Crystal & Symmetry & Case & Method & Result \\
\hline
strontium copper oxide Sr$_5$Cu$_2$O$_8$ & I4/mmm, tetragonal & neutral missing oxygen atom & r2SCAN+rVV10 & M$_{tot}$(with vacancy) − M$_{tot}$(pristine) 0.00 μ_B \\
murdochite-type Ni6MnO8 & Fm-3m & neutral Ni vacancy, Ni-rich & r2SCAN+U & energy of formation 3.97 eV \\
gadolinium telluride Gd$_2$Te$_5$ & Cmcm, orthorhombic & (010) facet & r²SCAN & vacuum work function 4.97 eV \\
gallium vanadium oxide GaV$_3$O$_9$ & C2/c, monoclinic & - & HSE & computed energy band gap 3.95 eV \\
Li7NbO6 & P1 & - & HSE & computed direct band gap 5.62 eV \\
ZnTi4N3 & P63/mmc & interstitial Co & r²SCAN & effective volume of one added cobalt atom 4.2 Å³; M$_{tot}$(host cell + one Co atom) − M$_{tot}$(host cell) 0.87 μ_B \\
olivine LiNiAsO$_4$ & - & - & r²SCAN & D$_{calc}$ 4.63 g/cc; E$_{compound}$ − E$_{competing}$ phases 8 meV per atom; cohesive energy 4.53 eV/atom \\
AgAlP$_2$Se$_6$ & P312, trigonal & - & HSE & computed direct band gap 2.37 eV \\
MnFeB & C2/m & - & r²SCAN & total magnetic moment per atom 0.00 Bohr magnetons per atom \\
Ni-Rh-Zn compound NiRh$_2$Zn$_3$ & P-3m1, trigonal & - & r2SCAN+rVV10 & bulk modulus K 195 GPa \\
silver dinitrate & C2/c, monoclinic & double counting: following, kelvin: 600 & r2SCAN+DMFT at 600 K, paramagnetic & gap in the paramagnetic DMFT spectral function 1.5 eV; maximum persistent local moment μ$_{loc}$ (one Cartesian component, paramagnetic DMFT) 0.74 μ_B; largest instantaneous local magnetic moment along one axis from DMFT 0.87 μ_B \\
ZrTe8Se7O32 & P1 & no spin & r2SCANh & enthalpy of formation -1.05 eV/atom \\
terbium bismuth telluride TbBiTe$_3$ & R3m, rhombohedral & - & r2SCAN+D4 & bulk modulus K 27 GPa \\
La-Pd compound LaPd$_5$ & P6/mmm, hexagonal & (20-21) facet & r²SCAN & surface formation energy 1.43 J m-2 \\
barium strontium lanthanum oxide Ba$_{11}$Sr$_4$LaO$_{16}$ & I4/mmm, tetragonal & (001) facet & r²SCAN & surface formation energy 0.40 J m-2 \\
scheelite-type lutetium vanadate(001) surface & I4$_1$/a, tetragonal & - & RPBE & DFT (RPBE) adsorption energy for H* 0.30 eV \\
Ti-Ni-Be compound Ti$_2$Ni$_3$Be & P6$_3$/mmc, hexagonal & (0001) facet & r²SCAN & surface formation energy 2.21 J m-2 \\
Na-Au-In compound NaAuIn$_2$ & Cmcm, orthorhombic & neutral missing sodium atom, under sodium-rich conditions & r²SCAN & energy of formation 1.26 eV \\
gold zinc tin antimonide AuZn$_{15}$Sn$_{16}$Sb$_{32}$ & P-4, tetragonal & - & GGA-PBEsol & atomic volume 31.1 Å^3/atom \\
Sc$_2$GeS & R-3m, rhombohedral & - & r2SCAN+rVV10 & G 52 GPa; E 130 GPa \\
ZnAl$_2$GeN$_4$(102) surface & I-42m, tetragonal & - & r2SCAN+rVV10 & ionization potential (IP) 5.37 eV \\
magnesium rhodium silver silicide Mg$_{32}$Rh$_{31}$AgSi$_{32}$ & Cm, monoclinic & - & r²SCAN & enthalpy of formation -0.72 eV/atom \\
thallium niobium telluride TlNb$_{12}$Te$_{16}$ & P-3, trigonal & - & r2SCAN+rVV10 & enthalpy of formation -0.55 eV/atom \\
W-Re compound W$_3$Re & Fm-3m, cubic & (331) facet & r²SCAN & vacuum work function 4.54 eV \\